DFT results

Zn₂SnCaO₄ (Imm2) by HSE06+D3(BJ) (remark: doubtful: it includes the strain energy of another functional's geometry) -> formation energy -1.58 eV per atom
Co₂Nb₂SiGe (P4̄m2) by MS-PBEl -> volume 14.8 Å³ per atom
TlNiScF6 (P312) by TPSS -> magnetic moment 0.22 μB per atom
Fe₂MnSiGe (Pmma) by HSE06 (remark: doubtful: it includes the strain energy of another functional's geometry) -> energy relative to the P2/m order 8.948 meV/atom